When ZrO2:Ca (Pca2₁, 3.12% cation-site substitution, 1.56% of O sites vacant for charge balance) ((111) thin film, in-plane biaxial strain -1%, one Zr31CaO63 quasirandom supercell, homogeneous ferroelectric switching along the Pbcm path in which O²⁻ penetrates the cation planes) is calculated with DFT (LDA) (remark: the same calculation in r2SCAN+rVV10 missed its lab check; real films switch at far lower fields), the homogeneous-switching coercive field from the path's steepest slope, forward is 16.0 MV/cm and the homogeneous-switching coercive field from the path's steepest slope, backward is 15.4 MV/cm. We ran DFT-r2SCAN on Hf0.5Zr0.5O2:Mn (Pca2₁, 6.25% cation-site substitution, 3.12% of O sites vacant for charge balance) (unstressed, one Hf15Zr15Mn2O62 SQS, uniform polarization inversion, SA-type oxygen displacement across the cation planes, Pbcm structure on the path) (remark: the same calculation in r2SCAN+rVV10 missed its lab check; real films switch at far lower fields) and found that its homogeneous-switching coercive field from the path's steepest slope, forward is 16.8 MV/cm and its homogeneous-switching coercive field from the path's steepest slope, backward is 17.0 MV/cm. We ran r²SCAN+rVV10 on HfO2:La (Pca2₁, 6.25% cation-site substitution, 1.56% of O sites vacant for charge balance) (zero stress, single Hf30La2O63 SQS, homogeneous polarization switching via the tetragonal phase) (remark: this method missed its lab check; the tetragonal structure is distorted; real films switch at far lower fields) and found that its homogeneous-switching coercive field from the path's steepest slope, forward is 20.1 MV/cm and its homogeneous-switching coercive field from the path's steepest slope, backward is 10.7 MV/cm. When polar orthorhombic (space group No. 29) ZrO2 with Si on 3.12% of cation sites and uncompensated V_O on 1.56% of the O sublattice (zero stress, single Zr31SiO63 SQS, homogeneous polarization switching via the tetragonal phase) is calculated with r²SCAN+rVV10 (remark: this method missed its lab check; real films switch at far lower fields), the homogeneous-switching coercive field from the path's steepest slope, forward is 7.3 MV/cm and the homogeneous-switching coercive field from the path's steepest slope, backward is 6.6 MV/cm. When Hf0.5Zr0.5O2 (Pca2₁) doped with Ti at 6.25% of the cation sublattice ((001) thin film, in-plane biaxial strain 0%, one Hf15Zr15Ti2O64 quasirandom supercell, homogeneous ferroelectric switching along the Pbcm path in which O²⁻ penetrates the cation planes) is calculated with r²SCAN+rVV10 (remark: this method missed its lab check; real films switch at far lower fields), the homogeneous-switching coercive field from the path's steepest slope, forward is 14.7 MV/cm and the homogeneous-switching coercive field from the path's steepest slope, backward is 14.8 MV/cm. When Hf0.5Zr0.5O2 (Pca2₁) doped with Sn at 18.8% of the cation sublattice (zero stress, single Hf13Zr13Sn6O64 SQS, homogeneous polarization switching via the tetragonal phase) is calculated with DFT (LDA) (remark: the same calculation in r2SCAN+rVV10 missed its lab check; real films switch at far lower fields), the homogeneous-switching coercive field from the path's steepest slope, forward is 14.6 MV/cm and the homogeneous-switching coercive field from the path's steepest slope, backward is 12.8 MV/cm. When polar orthorhombic HfO2 (space group Pca2_1) with 12.5% of the cations replaced by In and 12.5% by Nb (fully relaxed at zero stress, one Hf24In4Nb4O64 special quasirandom structure, uniform switching path that exchanges the polar and spacer layers) is calculated with DFT (LDA) (remark: the same calculation in r2SCAN+rVV10 missed its lab check; real films switch at far lower fields), the homogeneous-switching coercive field from the path's steepest slope, forward is 15.0 MV/cm and the homogeneous-switching coercive field from the path's steepest slope, backward is 15.4 MV/cm. When HfO2 (Pca2₁) doped with Ti at 9.38% of the cation sublattice (fully relaxed at zero stress, one Hf29Ti3O64 special quasirandom structure, uniform switching path that exchanges the polar and spacer layers) is calculated with DFT-PBEsol (remark: the same calculation in r2SCAN+rVV10 missed its lab check; real films switch at far lower fields), the homogeneous-switching coercive field from the path's steepest slope, forward is 11.7 MV/cm and the homogeneous-switching coercive field from the path's steepest slope, backward is 11.7 MV/cm. We ran DFT-PBEsol on Hf0.5Zr0.5O2:Mg (Pca2₁, 3.12% cation-site substitution, 1.56% of O sites vacant for charge balance) ((001) thin film, in-plane biaxial strain -3%, one Zr16Hf15MgO63 quasirandom supercell, homogeneous ferroelectric switching along the Pbcm path in which O²⁻ penetrates the cation planes) (remark: the same calculation in r2SCAN+rVV10 missed its lab check; real films switch at far lower fields) and found that its homogeneous-switching coercive field from the path's steepest slope, forward is 17.6 MV/cm and its homogeneous-switching coercive field from the path's steepest slope, backward is 18.0 MV/cm. When 12.5% Ce-substituted polar orthorhombic HfO2 (Pca21) with layer-by-layer dopant filling of adjacent cation planes normal to b (Hf28Ce4O64 cell, zero applied stress, homogeneous P reversal with polar → spacer and spacer → polar layer transformation) is calculated with DFT (LDA) (remark: the same calculation in r2SCAN+rVV10 missed its lab check; another path to the same state is lower; real films switch at far lower fields), the homogeneous-switching coercive field from the path's steepest slope, forward is 18.1 MV/cm and the homogeneous-switching coercive field from the path's steepest slope, backward is 18.0 MV/cm. When wurtzite AlN with Sc on 50% of the cation sites, with the dopants confined to every second basal plane (stress-free, Al24Sc24N48 cell, uniform polarization reversal through the layered hexagonal structure) is calculated with DFT-r2SCAN (remark: the same calculation in r2SCAN+rVV10 missed its lab check; real films switch at far lower fields), the homogeneous-switching coercive field from the path's steepest slope, forward is 14.1 MV/cm and the homogeneous-switching coercive field from the path's steepest slope, backward is 14.6 MV/cm. When wurtzite Al0.67Sc0.33N with silicon substituted on 12.5% of cation sites and a compensating cation-vacancy concentration of 4.17% of cation sites (no applied stress, one quasirandom Al24Sc16Si6N48 supercell, single-domain homogeneous reversal by way of the h-BN-type structure) is calculated with r²SCAN+rVV10 (remark: this method missed its lab check; real films switch at far lower fields), the homogeneous-switching coercive field from the path's steepest slope, forward is 17.0 MV/cm and the homogeneous-switching coercive field from the path's steepest slope, backward is 16.9 MV/cm. When polar orthorhombic (Pca21) HfO2 with Ca on 3.12% of the cation sites and compensating vacancies on 1.56% of the O sites ((001) film at +2% biaxial strain, one quasi-random Hf31CaO63 cell, uniform polarization reversal with oxygen crossing the cation planes, through Pbcm) is calculated with r²SCAN+rVV10 (remark: this method missed its lab check; real films switch at far lower fields), the homogeneous-switching coercive field from the path's steepest slope, forward is 17.5 MV/cm and the homogeneous-switching coercive field from the path's steepest slope, backward is 17.5 MV/cm. We ran DFT-r2SCAN on polar orthorhombic HfO2 (space group Pca2_1) with 6.25% of the cations replaced by Ca and 6.25% by Mo (zero stress, single Hf28Ca2Mo2O64 SQS, homogeneous polarization switching via the tetragonal phase) (remark: the same calculation in r2SCAN+rVV10 missed its lab check; real films switch at far lower fields) and found that its homogeneous-switching coercive field from the path's steepest slope, forward is 7.8 MV/cm and its homogeneous-switching coercive field from the path's steepest slope, backward is 9.2 MV/cm. When polar orthorhombic (Pca21) ZrO2 with Fe on 12.5% of the cation sites and compensating vacancies on 3.12% of the O sites (stress-free, one quasi-random Zr28Fe4O62 cell, uniform polarization reversal with the polar and spacer layers swapping roles) is calculated with r²SCAN+rVV10 (remark: this method missed its lab check; real films switch at far lower fields), the homogeneous-switching coercive field from the path's steepest slope, forward is 8.9 MV/cm and the homogeneous-switching coercive field from the path's steepest slope, backward is 5.0 MV/cm. When Hf0.5Zr0.5O2:Yb (Pca2₁, 6.25% cation-site substitution, 1.56% of O sites vacant for charge balance) (fully relaxed at zero stress, one Hf15Zr15Yb2O63 special quasirandom structure, uniform switching path that exchanges the polar and spacer layers) is calculated with DFT-r2SCAN (remark: the same calculation in r2SCAN+rVV10 missed its lab check; real films switch at far lower fields), the homogeneous-switching coercive field from the path's steepest slope, forward is 10.4 MV/cm and the homogeneous-switching coercive field from the path's steepest slope, backward is 9.5 MV/cm. We ran DFT-r2SCAN on polar orthorhombic (space group No. 29) ZrO2 with Ce on 6.25% of cation sites, the dopants arranged to fill adjacent cation planes normal to c in turn (Zr30Ce2O64 cell, zero applied stress, homogeneous P reversal with polar → spacer and spacer → polar layer transformation) (remark: the same calculation in r2SCAN+rVV10 missed its lab check; real films switch at far lower fields) and found that its homogeneous-switching coercive field from the path's steepest slope, forward is 7.9 MV/cm and its homogeneous-switching coercive field from the path's steepest slope, backward is 8.3 MV/cm. When polar orthorhombic HfO2 (space group Pca2_1) with 6.25% of the cations replaced by Y and 6.25% by Ta (unstressed, one Hf28Y2Ta2O64 SQS, uniform polarization inversion, SA-type oxygen displacement across the cation planes, Pbcm structure on the path) is calculated with DFT (LDA) (remark: the same calculation in r2SCAN+rVV10 missed its lab check; real films switch at far lower fields), the homogeneous-switching coercive field from the path's steepest slope, forward is 18.5 MV/cm and the homogeneous-switching coercive field from the path's steepest slope, backward is 18.6 MV/cm. We ran DFT-PBEsol on polar orthorhombic Hf0.5Zr0.5O2 (S.G. 29, Pca21), 3.12% O site vacancies, uncompensated (unstressed, one Hf16Zr16O62 SQS, uniform polarization inversion, SA-type oxygen displacement across the cation planes, Pbcm structure on the path) (remark: the same calculation in r2SCAN+rVV10 missed its lab check; real films switch at far lower fields) and found that its homogeneous-switching coercive field from the path's steepest slope, forward is 14.6 MV/cm and its homogeneous-switching coercive field from the path's steepest slope, backward is 14.4 MV/cm. When Hf0.5Zr0.5O2 (Pca2₁) doped with Ti at 18.8% of the cation sublattice (zero stress, single Hf13Zr13Ti6O64 SQS, homogeneous polarization switching via the tetragonal phase) is calculated with DFT-PBEsol (remark: the same calculation in r2SCAN+rVV10 missed its lab check; the tetragonal structure is distorted; real films switch at far lower fields), the homogeneous-switching coercive field from the path's steepest slope, forward is 14.6 MV/cm and the homogeneous-switching coercive field from the path's steepest slope, backward is 10.6 MV/cm. When polar orthorhombic ZrO2 (space group Pca2_1) with 3.12% of the cations replaced by Lu and 3.12% by Nb (unstressed, one Zr30LuNbO64 SQS, uniform polarization inversion, SA-type oxygen displacement across the cation planes, Pbcm structure on the path) is calculated with DFT (LDA) (remark: the same calculation in r2SCAN+rVV10 missed its lab check; real films switch at far lower fields), the homogeneous-switching coercive field from the path's steepest slope, forward is 14.5 MV/cm and the homogeneous-switching coercive field from the path's steepest slope, backward is 14.6 MV/cm. We ran DFT-PBEsol on ZrO2:Mg (Pca2₁, 9.38% cation-site substitution, 4.69% of O sites vacant for charge balance) (zero stress, single Zr29Mg3O61 SQS, homogeneous polarization switching via the tetragonal phase) (remark: the same calculation in r2SCAN+rVV10 missed its lab check; a more distorted form of the stress-free polar phase is lower; probably an upper bound; real films switch at far lower fields) and found that its homogeneous-switching coercive field from the path's steepest slope, forward is 7.8 MV/cm and its homogeneous-switching coercive field from the path's steepest slope, backward is 6.0 MV/cm. When the polar o-phase of ZrO2 (Pca2₁) ((111) thin film, +2% biaxial misfit strain, collective polarization reversal with O²⁻ moving across the cation layers, via space group Pbcm) is calculated with DFT-PBEsol (remark: the same calculation in r2SCAN+rVV10 missed its lab check; real films switch at far lower fields), the homogeneous-switching coercive field from the path's steepest slope, forward is 15.0 MV/cm and the homogeneous-switching coercive field from the path's steepest slope, backward is 15.0 MV/cm. When polar o-HfO2 co-doped with cation-site Nb (12.5%) and anion-site N (6.25%) (zero stress, single Hf28Nb4O60N4 SQS, homogeneous polarization switching via the tetragonal phase) is calculated with r²SCAN+rVV10 (remark: this method missed its lab check; the tetragonal structure is distorted; real films switch at far lower fields), the homogeneous-switching coercive field from the path's steepest slope, forward is 16.5 MV/cm and the homogeneous-switching coercive field from the path's steepest slope, backward is 16.9 MV/cm. We ran DFT (LDA) on polar orthorhombic (Pca21) Hf0.5Zr0.5O2 ((111) film at -2% biaxial strain, one quasi-random Hf16Zr16O64 cell, uniform polarization reversal with the polar and spacer layers swapping roles) (remark: the same calculation in r2SCAN+rVV10 missed its lab check; real films switch at far lower fields) and found that its homogeneous-switching coercive field from the path's steepest slope, forward is 12.1 MV/cm and its homogeneous-switching coercive field from the path's steepest slope, backward is 11.7 MV/cm. When wurtzite Ga0.75Sc0.25N with 4.17% Lu on the cation sublattice (no applied stress, one quasirandom Ga34Sc12Lu2N48 supercell, single-domain homogeneous reversal by way of the h-BN-type structure) is calculated with DFT-PBEsol (remark: the same calculation in r2SCAN+rVV10 missed its lab check; real films switch at far lower fields), the homogeneous-switching coercive field from the path's steepest slope, forward is 21.3 MV/cm and the homogeneous-switching coercive field from the path's steepest slope, backward is 21.2 MV/cm. We ran r²SCAN+rVV10 on the polar o-phase of Hf0.75Zr0.25O2 (Pca2₁) (zero stress, single Hf24Zr8O64 SQS, homogeneous polarization switching via the tetragonal phase) (remark: this method missed its lab check; real films switch at far lower fields) and found that its homogeneous-switching coercive field from the path's steepest slope, forward is 17.3 MV/cm and its homogeneous-switching coercive field from the path's steepest slope, backward is 17.1 MV/cm. We ran DFT (LDA) on ZrO2:Sc (Pca2₁, 6.25% cation-site substitution, 1.56% of O sites vacant for charge balance) ((111) thin film, in-plane biaxial strain -2%, one Zr30Sc2O63 quasirandom supercell, homogeneous ferroelectric switching along the Pbcm path in which O²⁻ penetrates the cation planes) (remark: the same calculation in r2SCAN+rVV10 missed its lab check; real films switch at far lower fields) and found that its homogeneous-switching coercive field from the path's steepest slope, forward is 15.1 MV/cm and its homogeneous-switching coercive field from the path's steepest slope, backward is 14.8 MV/cm. When Li-Ga co-doped wurtzite ZnO with 4.17% Li and 4.17% Ga on the cation sites (no applied stress, one quasirandom Zn44Li2Ga2O48 supercell, single-domain homogeneous reversal by way of the h-BN-type structure) is calculated with DFT-PBEsol (remark: the same calculation in r2SCAN+rVV10 missed its lab check; real films switch at far lower fields), the homogeneous-switching coercive field from the path's steepest slope, forward is 18.6 MV/cm and the homogeneous-switching coercive field from the path's steepest slope, backward is 17.7 MV/cm. When ZrO2 (Pca2₁) doped with Ge at 6.25% of the cation sublattice (uniform switching with polar-spacer interchange, (001) film, ε_biax = -1%, one quasirandom Zr30Ge2O64 cell) is calculated with DFT-r2SCAN (remark: the same calculation in r2SCAN+rVV10 missed its lab check; real films switch at far lower fields), the homogeneous-switching coercive field from the path's steepest slope, forward is 6.0 MV/cm and the homogeneous-switching coercive field from the path's steepest slope, backward is 5.5 MV/cm. When ZrO2 (Pca2₁) doped with Ce at 3.12% of the cation sublattice (unstressed, one Zr31CeO64 SQS, uniform polarization inversion, SA-type oxygen displacement across the cation planes, Pbcm structure on the path) is calculated with DFT-PBEsol (remark: the same calculation in r2SCAN+rVV10 missed its lab check; real films switch at far lower fields), the homogeneous-switching coercive field from the path's steepest slope, forward is 14.1 MV/cm and the homogeneous-switching coercive field from the path's steepest slope, backward is 14.1 MV/cm. We ran DFT-PBEsol on wurtzite Al0.67Sc0.33N with La on 2.08% of the cation sites (stress-free, one quasi-random Al31Sc16LaN48 cell, uniform polarization reversal through the layered hexagonal structure) (remark: the same calculation in r2SCAN+rVV10 missed its lab check; real films switch at far lower fields) and found that its homogeneous-switching coercive field from the path's steepest slope, forward is 10.7 MV/cm and its homogeneous-switching coercive field from the path's steepest slope, backward is 11.0 MV/cm.